Computed values

- Mn3IrRhSe8 [Cm, no. 8], at 4 GPa: r²SCAN (remark: not the ground state; doubtful: this method may have relaxed the cell to another structure than the given one) cell volume per atom 20.1 Å³/atom